DFT results

We ran r2SCAN + transition-state theory on hydrogen interstitial (H_i) in low-density amorphous InGaZnO4, density 4.75 g/cc (168-atom supercell, sample 8) (remark: a learned potential made the glass; the activation energy is too high, to judge by measurements) and found that its log10 of the defect diffusion coefficient in cm²/s at 100 °C, with the Fermi level at the CBM and trapping at charge -1 is -25.0, its log10 of the defect diffusion coefficient in cm²/s at 200 °C, with the Fermi level at the CBM and trapping at charge -1 is -20.1, its log10 of the defect diffusion coefficient in cm²/s at 300 °C, with the Fermi level at the CBM and trapping at charge -1 is -16.9 and its log10 of the defect diffusion coefficient in cm²/s at 400 °C, with the Fermi level at the CBM and trapping at charge -1 is -14.7.
We ran HSE06 + transition-state theory with r2SCAN prefactors on hydrogen interstitial (H_i) in a-In-Ga-Zn-O with In:Ga:Zn = 3:1:2 (sample average) (remark: a learned potential made the glass; the activation energy is too high, to judge by measurements) and found that its defect diffusivity at 100 °C in charge state +1, as log10(D in cm²/s) is -18.0, its defect diffusivity at 200 °C in charge state +1, as log10(D in cm²/s) is -14.5, its defect diffusivity at 300 °C in charge state +1, as log10(D in cm²/s) is -12.2 and its defect diffusivity at 400 °C in charge state +1, as log10(D in cm²/s) is -10.6.
When interstitial H in amorphous In-Ga-Zn oxide (In:Ga:Zn = 1:3:6) (154-atom sample no. 2) is calculated with HISS + transition-state theory with r2SCAN prefactors (remark: a learned potential made the glass; the activation energy is too high, to judge by measurements), the log10 of the defect diffusion coefficient in cm²/s at 100 °C, with the Fermi level at the CBM and trapping at charge -1 is -18.3, the log10 of the defect diffusion coefficient in cm²/s at 200 °C, with the Fermi level at the CBM and trapping at charge -1 is -14.6, the log10 of the defect diffusion coefficient in cm²/s at 300 °C, with the Fermi level at the CBM and trapping at charge -1 is -12.2 and the log10 of the defect diffusion coefficient in cm²/s at 400 °C, with the Fermi level at the CBM and trapping at charge -1 is -10.5.
When hydrogen interstitial (H_i) in a-In-Ga-Zn-O with In:Ga:Zn = 3:2:1 (174-atom supercell, sample 7) is calculated with HSE06 + transition-state theory with r2SCAN prefactors (remark: a learned potential made the glass; the activation energy is too high, to judge by measurements), the defect diffusivity at 100 °C in charge state +1, as log10(D in cm²/s) is -19.2, the defect diffusivity at 200 °C in charge state +1, as log10(D in cm²/s) is -15.3, the defect diffusivity at 300 °C in charge state +1, as log10(D in cm²/s) is -12.8 and the defect diffusivity at 400 °C in charge state +1, as log10(D in cm²/s) is -11.0.
When V_O defect in amorphous In-Ga oxide, In/Ga = 1/2 (180-atom supercell, sample 5) is calculated with HSE06 (relaxed in HSE06) + transition-state theory with r2SCAN prefactors (remark: a learned potential made the glass; not checked against measurements), the defect diffusivity at 100 °C in charge state +2, as log10(D in cm²/s) is -16.9, the defect diffusivity at 200 °C in charge state +2, as log10(D in cm²/s) is -13.7, the defect diffusivity at 300 °C in charge state +2, as log10(D in cm²/s) is -11.7 and the defect diffusivity at 400 °C in charge state +2, as log10(D in cm²/s) is -10.3.
We ran HISS + transition-state theory with r2SCAN prefactors on oxygen vacancy in amorphous In–Ga–Zn–O (In:Ga:Zn = 2:3:1) (174-atom supercell, sample 3) (remark: a learned potential made the glass; not checked against measurements) and found that its defect diffusivity at 100 °C in charge state +2, as log10(D in cm²/s) is -22.4, its defect diffusivity at 200 °C in charge state +2, as log10(D in cm²/s) is -18.0, its defect diffusivity at 300 °C in charge state +2, as log10(D in cm²/s) is -15.2 and its defect diffusivity at 400 °C in charge state +2, as log10(D in cm²/s) is -13.2.
We ran HSE06 + transition-state theory with r2SCAN prefactors on a-In2O3 containing one V_O (180-atom supercell, sample 6) (remark: a learned potential made the glass; not checked against measurements; the highest saddle's energy is only estimated; corrected for the glass's own relaxation) and found that its defect diffusivity at 100 °C in charge state +2, as log10(D in cm²/s) is -15.9, its defect diffusivity at 200 °C in charge state +2, as log10(D in cm²/s) is -12.7, its defect diffusivity at 300 °C in charge state +2, as log10(D in cm²/s) is -10.7 and its defect diffusivity at 400 °C in charge state +2, as log10(D in cm²/s) is -9.4.
We ran HSE06 + transition-state theory with r2SCAN prefactors on V_O defect in amorphous In-Ga oxide, In/Ga = 2/1 (180-atom supercell, sample 7) (remark: a learned potential made the glass; not checked against measurements; corrected for the glass's own relaxation) and found that its defect diffusivity at 100 °C in charge state +2, as log10(D in cm²/s) is -19.0, its defect diffusivity at 200 °C in charge state +2, as log10(D in cm²/s) is -15.1, its defect diffusivity at 300 °C in charge state +2, as log10(D in cm²/s) is -12.6 and its defect diffusivity at 400 °C in charge state +2, as log10(D in cm²/s) is -10.8.
When H_i in a-In-Ga-O (In:Ga = 1:5) (180-atom supercell, sample 8) is calculated with HSE06 + transition-state theory with r2SCAN prefactors (remark: a learned potential made the glass; the activation energy is too high, to judge by measurements), the defect diffusivity at 100 °C in charge state +1, as log10(D in cm²/s) is -18.3, the defect diffusivity at 200 °C in charge state +1, as log10(D in cm²/s) is -14.5, the defect diffusivity at 300 °C in charge state +1, as log10(D in cm²/s) is -12.1 and the defect diffusivity at 400 °C in charge state +1, as log10(D in cm²/s) is -10.4.
When interstitial H in amorphous In-Ga-Zn oxide (In:Ga:Zn = 1:1:4) (156-atom sample no. 4) is calculated with HISS + transition-state theory with r2SCAN prefactors (remark: a learned potential made the glass; the activation energy is too high, to judge by measurements), the defect diffusivity at 100 °C in charge state +1, as log10(D in cm²/s) is -18.2, the defect diffusivity at 200 °C in charge state +1, as log10(D in cm²/s) is -14.5, the defect diffusivity at 300 °C in charge state +1, as log10(D in cm²/s) is -12.1 and the defect diffusivity at 400 °C in charge state +1, as log10(D in cm²/s) is -10.4.
When V_O defect in amorphous Ga-Zn oxide, Ga/Zn = 1/5 (150-atom supercell, sample 2) is calculated with HISS + transition-state theory with r2SCAN prefactors (remark: a learned potential made the glass; not checked against measurements), the defect diffusivity at 100 °C in charge state +2, as log10(D in cm²/s) is -26.0, the defect diffusivity at 200 °C in charge state +2, as log10(D in cm²/s) is -20.7, the defect diffusivity at 300 °C in charge state +2, as log10(D in cm²/s) is -17.3 and the defect diffusivity at 400 °C in charge state +2, as log10(D in cm²/s) is -14.8.
We ran r2SCAN + transition-state theory on an O vacancy in amorphous In-Ga-Zn oxide (In:Ga:Zn = 1:2:1) (171-atom sample no. 5) (remark: a learned potential made the glass; not checked against measurements; corrected for the glass's own relaxation) and found that its log10 of the defect diffusion coefficient in cm²/s at 100 °C, with the Fermi level at the CBM and trapping at charge 0 is -23.0, its log10 of the defect diffusion coefficient in cm²/s at 200 °C, with the Fermi level at the CBM and trapping at charge 0 is -18.4, its log10 of the defect diffusion coefficient in cm²/s at 300 °C, with the Fermi level at the CBM and trapping at charge 0 is -15.4 and its log10 of the defect diffusion coefficient in cm²/s at 400 °C, with the Fermi level at the CBM and trapping at charge 0 is -13.3.
We ran HISS + transition-state theory with r2SCAN prefactors on oxygen vacancy in amorphous In–Ga–Zn–O (In:Ga:Zn = 4:2:3) (168-atom supercell, sample 1) (remark: a learned potential made the glass; not checked against measurements) and found that its log10 of the defect diffusion coefficient in cm²/s at 400 °C, with the Fermi level at the CBM and trapping at charge 0 is -14.4.
We ran HSE06 (relaxed in HSE06) + transition-state theory with r2SCAN prefactors on interstitial hydrogen in amorphous Ga2O3 (sample average) (remark: a learned potential made the glass; the activation energy is too high, to judge by measurements) and found that its log10 of the defect diffusion coefficient in cm²/s at 100 °C, with the Fermi level at the CBM and trapping at charge -1 is -21.5, its log10 of the defect diffusion coefficient in cm²/s at 200 °C, with the Fermi level at the CBM and trapping at charge -1 is -17.2, its log10 of the defect diffusion coefficient in cm²/s at 300 °C, with the Fermi level at the CBM and trapping at charge -1 is -14.4 and its log10 of the defect diffusion coefficient in cm²/s at 400 °C, with the Fermi level at the CBM and trapping at charge -1 is -12.4.
When oxygen vacancy in amorphous In–Ga–Zn–O (In:Ga:Zn = 1:1:2) (162-atom supercell, sample 6) is calculated with HSE06 (relaxed in HSE06) + transition-state theory with r2SCAN prefactors (remark: a learned potential made the glass; not checked against measurements), the log10 of the defect diffusion coefficient in cm²/s at 100 °C, with the Fermi level at the CBM and trapping at charge 0 is -16.2, the log10 of the defect diffusion coefficient in cm²/s at 200 °C, with the Fermi level at the CBM and trapping at charge 0 is -13.1, the log10 of the defect diffusion coefficient in cm²/s at 300 °C, with the Fermi level at the CBM and trapping at charge 0 is -11.1 and the log10 of the defect diffusion coefficient in cm²/s at 400 °C, with the Fermi level at the CBM and trapping at charge 0 is -9.7.
We ran DD-PBE0 + transition-state theory with r2SCAN prefactors on an O vacancy in amorphous In-Ga-Zn oxide (In:Ga:Zn = 5:1:3) (168-atom sample no. 5) (remark: a learned potential made the glass; not checked against measurements) and found that its log10 of the defect diffusion coefficient in cm²/s at 100 °C, with the Fermi level at the CBM and trapping at charge 0 is -20.2, its log10 of the defect diffusion coefficient in cm²/s at 200 °C, with the Fermi level at the CBM and trapping at charge 0 is -16.1, its log10 of the defect diffusion coefficient in cm²/s at 300 °C, with the Fermi level at the CBM and trapping at charge 0 is -13.5 and its log10 of the defect diffusion coefficient in cm²/s at 400 °C, with the Fermi level at the CBM and trapping at charge 0 is -11.7.
When V_O defect in amorphous Ga-Zn oxide, Ga/Zn = 1/2 (156-atom supercell, sample 2) is calculated with HSE06 (relaxed in HSE06) + transition-state theory with r2SCAN prefactors (remark: a learned potential made the glass; not checked against measurements; corrected for the glass's own relaxation), the log10 of the defect diffusion coefficient in cm²/s at 100 °C, with the Fermi level at the CBM and trapping at charge 0 is -27.1, the log10 of the defect diffusion coefficient in cm²/s at 200 °C, with the Fermi level at the CBM and trapping at charge 0 is -21.9, the log10 of the defect diffusion coefficient in cm²/s at 300 °C, with the Fermi level at the CBM and trapping at charge 0 is -18.5 and the log10 of the defect diffusion coefficient in cm²/s at 400 °C, with the Fermi level at the CBM and trapping at charge 0 is -16.0.
We ran HSE06 (relaxed in HSE06) + transition-state theory with r2SCAN prefactors on an O vacancy in amorphous In-Zn oxide (In:Zn = 1:3) (153-atom sample no. 2) (remark: a learned potential made the glass; not checked against measurements) and found that its defect diffusivity at 100 °C in charge state +2, as log10(D in cm²/s) is -20.9, its defect diffusivity at 200 °C in charge state +2, as log10(D in cm²/s) is -16.6, its defect diffusivity at 300 °C in charge state +2, as log10(D in cm²/s) is -13.8 and its defect diffusivity at 400 °C in charge state +2, as log10(D in cm²/s) is -11.8.
We ran DD-PBE0 + transition-state theory with r2SCAN prefactors on H_i in a-In-Zn-O (In:Zn = 5:1) (sample average) (remark: a learned potential made the glass; the activation energy is too high, to judge by measurements) and found that its defect diffusivity at 100 °C in charge state +1, as log10(D in cm²/s) is -17.4, its defect diffusivity at 200 °C in charge state +1, as log10(D in cm²/s) is -14.0, its defect diffusivity at 300 °C in charge state +1, as log10(D in cm²/s) is -11.9 and its defect diffusivity at 400 °C in charge state +1, as log10(D in cm²/s) is -10.3.
When interstitial H in amorphous Ga-Zn oxide (Ga:Zn = 5:1) (174-atom sample no. 4) is calculated with DD-PBE0 + transition-state theory with r2SCAN prefactors (remark: a learned potential made the glass; the activation energy is too high, to judge by measurements), the defect diffusivity at 100 °C in charge state +1, as log10(D in cm²/s) is -22.7, the defect diffusivity at 200 °C in charge state +1, as log10(D in cm²/s) is -18.1, the defect diffusivity at 300 °C in charge state +1, as log10(D in cm²/s) is -15.1 and the defect diffusivity at 400 °C in charge state +1, as log10(D in cm²/s) is -12.9.
We ran HSE06 + transition-state theory with r2SCAN prefactors on hydrogen interstitial (H_i) in a-In-Ga-Zn-O with In:Ga:Zn = 3:1:1 (168-atom supercell, sample 7) (remark: a learned potential made the glass; the activation energy is too high, to judge by measurements) and found that its defect diffusivity at 100 °C in charge state +1, as log10(D in cm²/s) is -17.7, its defect diffusivity at 200 °C in charge state +1, as log10(D in cm²/s) is -14.3, its defect diffusivity at 300 °C in charge state +1, as log10(D in cm²/s) is -12.0 and its defect diffusivity at 400 °C in charge state +1, as log10(D in cm²/s) is -10.4.
We ran HSE06 + transition-state theory with r2SCAN prefactors on V_O defect in amorphous Ga-Zn oxide, Ga/Zn = 2/1 (168-atom supercell, sample 8) (remark: a learned potential made the glass; not checked against measurements; corrected for the glass's own relaxation) and found that its defect diffusivity at 100 °C in charge state +2, as log10(D in cm²/s) is -21.5, its defect diffusivity at 200 °C in charge state +2, as log10(D in cm²/s) is -17.4, its defect diffusivity at 300 °C in charge state +2, as log10(D in cm²/s) is -14.8 and its defect diffusivity at 400 °C in charge state +2, as log10(D in cm²/s) is -13.0.